Simulation summary

DFT (PBEsol) predicts that the Br adatom on the (0001) surface of ruthenium (P63/mmc) (unreconstructed, with the A step (close-packed, with a square microfacet), on the vicinal (01-19) surface with terraces 10.5 Å wide on average, between A and B steps in turn, one Br per 8.1 Å of step, with Br in the terrace's middle, in an fcc hollow, bonded to 3 Ru of the terrace) has a z − z(unrelaxed terrace) of 1.98 Å and a nearest Br–Ru separation of 2.55 Å.
DFT (PBEsol) predicts that the solute Mn on the (111) surface of Ir (Fm-3m) (unreconstructed, with the B step (close-packed, with a triangular microfacet), on the vicinal (332) surface with terraces 12.5 Å wide, one Mn per 8.1 Å of step, with Mn in place of a top-layer Ir atom in the terrace's middle) has a z − z(unrelaxed terrace) of -0.01 Å and a nearest Mn–Ir separation of 2.68 Å.
DFT (PBEsol) gives adsorbed atomic O on the (111) surface of Co (Fm-3m) (unreconstructed, with the B step (close-packed, with a triangular microfacet), on the vicinal (332) surface with terraces 11.3 Å wide, one O per 7.3 Å of step, with O in the terrace's middle, in an hcp hollow, bonded to 3 Co of the terrace) a z − z(unrelaxed terrace) of 1.12 Å and a nearest O–Co separation of 1.82 Å.
DFT (PBEsol) gives adsorbed atomic C on the (111) surface of Rh (Fm-3m) (unreconstructed, with the B step (close-packed, with a triangular microfacet), on the vicinal (332) surface with terraces 12.3 Å wide, one C per 8.0 Å of step, with C in the terrace's middle, bonded to 1 Rh of the terrace) a z − z(unrelaxed terrace) of 1.95 Å and a nearest C–Rh separation of 1.68 Å.